{"formula": "bare Mo(110)", "case": "Cl atom (in Cl2Mo; bonded to Mo, and to Mo of the surface) of the adsorbed product of the step MoCl3* → MoCl2* + Cl* (earlier: MoCl5 dissociates at its bond to Cl, then the fragment gives Cl to the face), coverage 0.89 per nm²", "xc": "PBEsol ΔSCF on r2SCAN+rVV10 geometries", "remark": "its lab check passed, but had no case like this; the product may have lower forms", "chlorine 2p3/2 electron binding energy below the Fermi level after calibration against a single experimental peak [eV]": 198.90}
{"formula": "hydroxylated α-cristobalite SiO2(101) (single silanols, 4.9 OH/nm²)", "case": "Cl atom (in Cl2HfO; bonded to Hf; accepting an H bond from O; one of 2 alike) of the adsorbed product of the step O-HfCl3* + O → O-HfOCl2* + Cl (earlier: HfCl4 binds at O-H and loses Cl as HCl), coverage = 0.61/nm2", "xc": "PBEsol ΔSCF on r2SCAN+rVV10 geometries", "remark": "its lab check passed, but had no case like this; the product may have lower forms", "E_B(Cl 2p3/2) (adsorbate-free surface E_vac = 0, calibrated to one experimental line) [eV]": 205.03}